Computed values

## Sr2PtGe in Amm2, no. 38, species: Ag Cu Ir Ni Pd Rh Zn
r²SCAN+rVV10 results
energy released upon reaction with solid Ni: 0.07 eV per Ni atom
first-stage gravimetric Ni uptake capacity: 8.8 %
energy given off on taking up solid Pd: 0.88 eV per Pd atom
first-stage gravimetric Pd uptake capacity: 19.2 %
energy given off on taking up solid Rh: 0.73 eV per Rh atom
first-stage gravimetric Rh uptake capacity: 23.2 %